Calculated properties

gas-phase reaction Ru(PhEt)(chd) → Ru(PhEt) + chd, PhEt: ethylbenzene, chd: 1,3-cyclohexadiene by a collision-limit estimate on ωB97M(2)//PBE0-D3(BJ) with Lindemann falloff (remark: not checked against measurements; far from the other functionals; the products need a change of spin) → upper bound on the rate constant as log10(k/s⁻¹), 300 °C, 100 Pa N2 -15.6